Q: What does PET-OMAD-S+D3(BJ) (machine-learned potential) give for ordered Cd0.75Zn0.25Te0.25Se0.75 in Amm2?
A: The formation energy per atom is -0.4 eV atom⁻¹.